Within DFT (LDA), polar Pca2₁ ZrO2 containing La on 6.25% of cation sites together with compensating O-site vacancies on 1.56% of O sites ((111) film, +2% biaxial strain, Zr30La2O63 SQS cell, homogeneous polarization switching via Pbcm with O crossing the cation planes) (remark: the same calculation in r2SCAN+rVV10 missed its lab check; real films switch at far lower fields) is found to have an E_c,int from the path's maximum slope, forward direction of 17.4 MV/cm and an E_c,int from the path's maximum slope, backward direction of 15.9 MV/cm.